Simulation summary

Formula, Case, Method, Remark, Electron affinity (EA) [eV]
ordered Mo0.5W0.5Se2, 2D sheet, DFT (LDA), -, 5.20
WMoS4, "sheet, +2% uniaxial strain along a shortest lattice vector, other dimensions held", HSE06@PBE, -, 3.76
ordered GeS0.5Se0.5, 2D sheet, DFT-PBEsol, -, 3.39
Sn2NBr, "2D sheet, in-plane uniaxial ε = +1.6%, ⊥ shortest lattice translation, other dimensions kept constant", WC, -, 4.90
ordered MoS1.5Se0.5, "2D sheet, +1% equibiaxial in-plane strain", DFT-HSE06, doubtful, 4.42
moly disulfide, "2D sheet, +1.2% equibiaxial in-plane strain", DFT (LDA), -, 4.37
Al4N3Cl3, 2D sheet, HSE06@PBE, doubtful, 2.77
GeBi2Te4, "sheet, +1% uniaxial strain in its plane, at right angles to a shortest lattice vector, other dimensions held", DFT-PBEsol, doubtful, 4.49